Calculations on phosphorus on the oxygen site in beta-Ga2O3 (on the O site with 3 Ga neighbours at a mean 1.91 Å, net spin 1 μB at charge +2 and 0 μB at charge +1, in a metastable form at charge +1) with HISS (remark: one charge is never the lowest (negative U); the host also self-traps holes; such values missed their lab check) yield an emission width at 0 K (hole capture at charge +1) of 0.53 eV.
Calculations on rhenium on the titanium site in antiferrodistortive TiSrO3 (net spin 2 μB at charge +1 and 3 μB at charge 0) with HISS (remark: depends on the cell's size; may include a distortion of the host itself; such values missed their lab check) yield an emission width at 0 K (hole capture at charge 0) of 0.60 eV.
With DD-r²SCAN, we obtain for a pair made of a vacant gallium site and aluminum on the zinc site in ZnGaInO4 in P2/m (with its cations ordered, net spin 1 μB at charge -1 and 0 μB at charge -2) (remark: one charge is never the lowest (negative U); the same atoms are lower as another defect; such values missed their lab check) an emission width at 0 K (hole capture at charge -2) of 0.46 eV.
With HISS, we obtain for Te on Si's site next to Te on Si's site in diamond cubic Si in Fd-3m (net spin 1 μB at charge +1 and 0 μB at charge 0) (remark: depends on the cell's size; such values missed their lab check) an emission width at 0 K (electron capture at charge +1) of 0.03 eV and an emission width at 0 K (hole capture at charge 0) of 0.03 eV.
With hybrid DFT (HSE06), we obtain for zinc on the silicon site in zinc-blende Si0.5Ge0.5 (an ordered alloy, net spin 2 μB at charge 0 and 1 μB at charge -1) (remark: the spin is unsure; depends on the cell's size; such values missed their lab check) an emission width at 0 K (electron capture at charge 0) of 0.08 eV and an emission width at 0 K (hole capture at charge -1) of 0.05 eV.
With HISS, we obtain for cadmium on the indium site in bixbyite In2O3 (on the In site with 6 O neighbours at a mean 2.19 Å, net spin 1 μB at charge 0 and 0 μB at charge -1) (remark: such values missed their lab check) an emission width at 0 K (electron capture at charge 0) of 0.46 eV.
Calculations on a pair made of a hydrogen interstitial and a substitutional silicon dopant in Ge-I (net spin 0 μB at charge +1 and 1 μB at charge 0) with HISS (remark: one charge is never the lowest (negative U); such values missed their lab check) yield an emission width at 0 K (electron capture at charge +1) of 0.07 eV and an emission width at 0 K (hole capture at charge 0) of 0.10 eV.
With HISS, we obtain for ruthenium on the zinc site in wurtzite ZnO in P6_3mc (net spin 1 μB at charge +3 and 0 μB at charge +2) (remark: such values missed their lab check) an emission width at 0 K (electron capture at charge +3) of 0.47 eV.
With DD-r²SCAN, we obtain for an iron interstitial in wurtzite GaN (net spin 5 μB at charge +3 and 4 μB at charge +2) (remark: such values missed their lab check) an emission width at 0 K (electron capture at charge +3) of 0.37 eV.
With HISS, we obtain for an iron interstitial in sapphire (Al2O3) (net spin 0 μB at charge +2 and 1 μB at charge +1, in a metastable form at charge +1) (remark: the spin is unsure; a lower electronic state was found; such values missed their lab check) an emission width at 0 K (electron capture at charge +2) of 0.90 eV and an emission width at 0 K (hole capture at charge +1) of 0.88 eV.
With HISS, we obtain for copper on the gallium site in 3C-GaP (net spin 1 μB at charge -1 and 0 μB at charge -2) (remark: such values missed their lab check) an emission width at 0 K (electron capture at charge -1) of 0.14 eV and an emission width at 0 K (hole capture at charge -2) of 0.14 eV.
With DFT (r2SCAN), we obtain for a pair made of a vacant carbon site and germanium on the silicon site in 4H-SiC (on the hexagonal site of Si and the quasi-cubic site of C, net spin 0 μB at charge 0 and 1 μB at charge -1, in a metastable form at charge -1) (remark: such values missed their lab check) an emission width at 0 K (hole capture at charge -1) of 0.37 eV.
With DD-r²SCAN, we obtain for bismuth on the yttrium site in cubic Y2O3 in Ia-3 (on the Y site with 6 O neighbours at a mean 2.28 Å, net spin 0 μB at charge 0 and 1 μB at charge -1) (remark: one charge is never the lowest (negative U); the host also self-traps holes; such values missed their lab check) an emission width at 0 K (hole capture at charge -1) of 0.49 eV.
With HISS, we obtain for Zr on Si's site next to a vacancy of O in alpha-quartz SiO2 in P3221 (net spin 0 μB at charge 0 and 1 μB at charge -1) (remark: such values missed their lab check) an emission width at 0 K (hole capture at charge -1) of 0.62 eV.
Calculations on cadmium on the germanium site in rutile GeO2 (net spin 2 μB at charge 0 and 1 μB at charge -1) with DD-r²SCAN (remark: such values missed their lab check) yield an emission width at 0 K (electron capture at charge 0) of 0.57 eV.
With DFT (r2SCAN), we obtain for an arsenic interstitial in zinc-blende GaAs in F-43m (net spin 0 μB at charge +1 and 1 μB at charge 0, in a metastable form at charge +1) (remark: such values missed their lab check) an emission width at 0 K (electron capture at charge +1) of 0.12 eV.